Calculated properties

At the TM level, the AlGeP (11-20) surface [P3m1, trigonal] (5.9 Å thick film) (remark: doubtful: it includes the strain energy of another functional's geometry) shows a surface energy of 1.08 J/m².